Calculated properties

Si(001)/SiO2 interface, model 4, Si dangling bond (backed by three Si, a centre of the Pb family) near the interface, 1.3 Å into the Si from interface 1, total charge 0, reaction: Si• + H2 → Si-H + H / r²SCAN + transition-state theory with a kT/h prefactor (remark: one path at one site in one model; the released atom ends up bonded, not free; the same calculation in HSE06 missed its lab check) / base-10 logarithm of the zero-point-corrected forward rate in s⁻¹ at 125 °C 7.8 / base-10 logarithm of the zero-point-corrected forward rate in s⁻¹ at 400 °C 10.1 / base-10 logarithm of the reverse rate constant (s⁻¹) including zero-point energy at 125 °C 9.3 / base-10 logarithm of the reverse rate constant (s⁻¹) including zero-point energy at 400 °C 11.0
parallel-stacked bilayer InSe halfway between the AbbA BccB and AbbA CaaC stackings, atomic planes listed from the bottom, A/B/C for anions and a/b/c for cations / r²SCAN+rVV10 (remark: not checked against measurements) / stacking energy relative to AbbA BccB 18.84 meV per unit cell / vertical distance between the nearest atomic planes of adjacent layers 3.265 angstrom
the Σ3 (112) twin boundary in B20 CoSi / r2SCAN meta-GGA (remark: not checked against measurements; r2SCAN probably overstates its magnetism) / work of separation per unit area 3.60 J m⁻²
hexagonal LaAuSn [P63mc], at the r2SCAN equilibrium geometry / PBEsol + Boltzmann transport with a constant mean free path (remark: the same calculation in r2SCAN missed its lab check; its Fermi surface is small, so slight doping could change this greatly) / single-band carrier concentration at 295 K from the absolute value of the mean RH 0.264 ×10²² cm⁻³ / Hall mobility per nm of mean free path at 295 K 1.29 cm²/(V s)
beta-Ga2O3 [C2/m], N on O's site, charge -1, at a 4-fold site of O, Cs symmetry / r2SCAN meta-GGA / minimum N-Ga bond distance at the defect site 1.850 angstrom / net integrated spin magnetization 0 Bohr magnetons
aqueous Si(OH)3-OSi(OH)3 + F⁻ reaction (Si–O cleavage, SiO2 cluster model), no further explicit waters, etchant at 1 mol/L, associative path / PBE0-D3(BJ)/SMD//B3LYP-D4 (remark: this method missed its lab check; with so few waters the separated reactants lie too high, so the etchant seems too reactive) / ΔG‡ at 25 °C (maximum rise in G from the reactants or any prior minimum) 47.8 kJ mol⁻¹ / log10 of the per-bond transition state theory rate in s⁻¹ at 25 °C in 1 M etchant 4.4
a 4-layer stack of WSe2 in AbA BcB CaC AbA stacking, sites lettered from the bottom, anions in capitals / HSE06 on r²SCAN+rVV10 geometries (remark: not checked against measurements) / calculated bandgap energy 1.7 eV
m-hafnium dioxide, defect pair of a missing O atom and a H interstitial defect, ground-state configuration in each charge state / HSE06 hybrid DFT (remark: the supercell may bias an open shell's anisotropy; not checked against measurements) / biaxial strain coefficient of the formation energy ((001) plane, tensile strain positive) in charge state -2, Fermi energy at the valence-band maximum -151 meV/% / formation energy strain slope, uniaxial tension ∥ [100], q = -2, EF − E_VBM = 0 -106 meV/%